At the DFT-PBEsol level, Ba3RaPd2O6 (C2, #5) shows an E_form of -2.0 eV per atom.
According to PBEsol on HSE06 bands+SOC, B2NP (P3m1, #156) (remark: doubtful) has an electron mobility (directional average, 300 K) of 443.3 cm2/V·s, a μ_e in the basal plane at 300 K of 336.5 cm2/V·s, an average electron mobility μ_e parallel to the strain plane at 300 K of 496.7 cm2/V·s, a μ_e at 300 K (⊥ strained plane) of 336.5 cm2/V·s, an orientation-averaged mobility of holes at 300 K of 435.5 cm2/V·s and a hole mobility within the (001) plane at 300 K of 504.8 cm2/V·s.
At the PET-OMAD-S (machine-learned potential) level, Ga5P3Sb2 (Imm2) shows an E_form of -0.3 eV per atom.
According to hybrid DFT (HSE06), VMoN2 (Pnnm, #58) (on the lattice of NbMoN2) has a DOS near E_F (about ±0.2 eV) of 0.429 states/eV per atom.
At the r2SCAN+rVV10 level, HfZr2S3Se3 (P3m1, #156) (remark: without LO-TO splitting) shows a maximum zone-center phonon frequency (no LO-TO splitting) of 329 cm-1.
According to DFT (r2SCAN), ordered Rb0.5Cs0.5TlBr0.5Cl1.5 (Pm, #6) has a conduction-band effective mass of 0.50 mₑ.
According to DFT-PBEsol, CdYAsSe (R3m) (remark: without LO-TO splitting) has a maximum zone-center phonon frequency (no LO-TO splitting) of 218 cm-1.
According to RPA@r2SCAN, Sc3GaO (Pm-3m, #221) has an E_form of -1.6 eV per atom.